Computed values

Crystal & Symmetry & System & Theory & Remark & Result \\
\hline
bare amorphous InGaZnO4 & - & Ta atom (in C10H30N5Ta; bonded to 5 N, and to O of the surface) of reacted Ta(NMe2)5 (split into C8H24N4Ta (on Ga and O) and C2H6N (on Ga)), coverage 0.86 per nm² & r²SCAN on r²SCAN+rVV10 geometries & one small patch, and a learned potential made the glass; other products may be lower & ground-state partial charge on Ta from Bader analysis 2.65 e; atoms-in-molecules (AIM) charge on Ta with the core vacancy present and its charge counted 2.38 e; gain in QTAIM electron population of the adsorbate due to the core hole (exaggerates the charge transfer) 0.34 \\
clean, distorted cubic TaN(100) surface & - & surface Ta atom (bonded to 5 N, and to N of the adsorbate; 0.6 Å below the adsorbate-free surface's top heavy atom) beside intact adsorbed SiMe3(NMe2), coverage 0.65 per nm² & r²SCAN on r²SCAN+rVV10 geometries & the thin slab distorts; the surface is metastable, as it has a lower form; at best metastable, as a reacted form is lower & ground-state partial charge on Ta from Bader analysis 1.92 e; atoms-in-molecules (AIM) charge on Ta with the core vacancy present and its charge counted 1.42 e \\
Al & Fm-3m & Ta on Al's site at the coherent twin boundary on (111) & r²SCAN (VASP) & - & Bader charge of Ta at the site nearest the fault plane -0.9 e; minimum Ta–Al separation for the site nearest the fault plane 2.812 Å; distance of the Ta atom from its nominal position when occupying the site nearest the fault plane 0.00 Å; QTAIM charge of Ta at a site remote from the fault -0.9 e; shortest Ta–Al bond length far from the fault 2.808 Å; off-site shift Δr(Ta) at a site remote from the fault 0.00 Å \\
one Ta atom on free-standing monolayer 1T-ZrS2 with two S vacancies, one in each face and as close as they can be & - & where it lands & r²SCAN+rVV10 & - & net atomic charge of Ta from Bader analysis 0.85 e; local magnetic moment on the Ta atom from Hirshfeld partitioning 0.06 μ_B; total magnetic moment 1 μ_B; minimum Ta–S separation 2.33 Å; minimum Ta–Zr separation 2.89 Å \\
Ta_i in amorphous Ti$_{42}$Si$_8$N$_{50}$ & - & relaxed from the largest voids, mean over sites & DFT-r2SCAN & a learned potential made the glass & Q$_B$(Ta) at the TS of the lowest-E$_a$ hop 1.72 e; V$_B$(Ta) at the TS of the lowest-E$_a$ hop 14.2 Å³; on-site magnetic moment of tantalum at the saddle point of the lowest-activation-energy hop 0.0 μ_B; nearest-neighbor distance of Ta at the saddle point of the lowest-barrier hop 2.00 Å \\
amorphous HfO2 between TaN(001) electrodes & - & Ta atom (bonded to 6 N at 2.18 to 2.29 Å and 2 Ta at 2.75 to 2.80 Å; 2.0 Å into the electrode from the electrode's outer plane) in a stack & DFT-r2SCAN & one small model of the interface & Bader partial charge q of tantalum (ground state) 1.64 e \\
β-Si$_3$N$_4$(0001) termination carrying 6.0 NH$_2$ + 6.0 NH per nm² & - & Ta atom (bonded to 5 Cl, and to N of the surface) of intact adsorbed TaCl5, coverage 0.67 per nm² & r²SCAN on r²SCAN+rVV10 geometries & a bond of the surface opens & ground-state partial charge on Ta from Bader analysis 2.60 e \\
one Ta atom on free-standing monolayer 1T-TiS2 with one S vacancy in the upper face & - & where it lands from above & r²SCAN+rVV10 & the atom pulls one of the sheet's from its place & net atomic charge of Ta from Bader analysis 1.25 e; local magnetic moment on the Ta atom from Hirshfeld partitioning 0.00 μ_B; total magnetic moment 1 μ_B; minimum Ta–S separation 2.27 Å; minimum Ta–Ti separation 2.80 Å \\
hydroxyl-covered (0001) face of alpha-Al$_2$O$_3$ bearing 15.3 bridged OH groups per square nanometre & - & Ta atom (bonded to 5 F, and to O of the surface) of intact adsorbed TaF5, coverage 0.73 per nm² & r²SCAN on r²SCAN+rVV10 geometries & a bond of the surface opens; less sure, as electrons probably drifted into a level that the hole pulls down & atoms-in-molecules (AIM) charge on Ta with the core vacancy present and its charge counted 3.04 e; gain in QTAIM electron population of the adsorbate due to the core hole (exaggerates the charge transfer) 0.46 \\
clean (100) surface of silicon with p(2×2) ordering of buckled dimers & - & Ta atom (bonded to 5 F, and to Si of the surface) of intact adsorbed TaF5, coverage 0.85 per nm² & r²SCAN on r²SCAN+rVV10 geometries & partly dissociated, with a bond stretched by over 18%; less sure, as electrons probably drifted into a level that the hole pulls down & atoms-in-molecules (AIM) charge on Ta with the core vacancy present and its charge counted 2.50 e; gain in QTAIM electron population of the adsorbate due to the core hole (exaggerates the charge transfer) 0.82 \\
TiSi$_2$ (titanium disilicide) & Fddd, no. 70 & interstitial Ta diffusion, axes a < b < c & DFT-r2SCAN & - & Bader atomic charge of tantalum in the transition-state configuration 0.41 e; μ(Ta) at the transition state 0.0 μ_B; transition-state relaxation volume 27.9 Å³; minimum Ta-Si distance at the transition state 2.61 Å; minimum Ta-Ti distance at the transition state 2.63 Å \\
isolated Ta atom on substrate-free 1H-WS$_2$ single layer with a same-side S vacancy pair on nearest-neighbour sites of the upper face & - & where it lands from below & r²SCAN+rVV10 & - & net atomic charge of Ta from Bader analysis 1.36 e; local magnetic moment on the Ta atom from Hirshfeld partitioning 0.56 μ_B; total magnetic moment 1 μ_B; minimum Ta–S separation 2.23 Å; minimum Ta–W separation 2.47 Å \\